Simulation summary

crystal  system  functional  remark  ΔBE(Ga 2p3/2) vs. the substrate peak [eV]
clean β-Ga2O3(010) slab  surface Ga atom (bonded to 3 O, and to N of the adsorbate; 0.1 Å below the adsorbate-free surface's top heavy atom) beside the adsorbed product of the step NH3 → NH2* + H* (NH3 dissociates at a bond to H), coverage 0.73 per nm²  PBEsol ΔSCF on r2SCAN+rVV10 geometries  its lab check passed, but had no case like this; the surface is metastable, as it has a lower form; the product may have lower forms  0.75
bare GaAs(110)  surface Ga atom (bonded to 3 As, and to Co of the adsorbate; 0.3 Å below the adsorbate-free surface's top heavy atom) beside intact adsorbed CoCp(CO)2, coverage 0.74 per nm²  PBEsol ΔSCF on r2SCAN+rVV10 geometries  its lab check passed, but had no case like this  0.12
clean GaN(10-10) slab  surface Ga atom (bonded to 3 N, and to Cl of the adsorbate; 0.2 Å below the adsorbate-free surface's top heavy atom) beside intact adsorbed Cl2, coverage 1.01 per nm²  PBEsol ΔSCF on r2SCAN+rVV10 geometries  its lab check passed, but had no case like this; at best metastable, as a reacted form is lower  0.61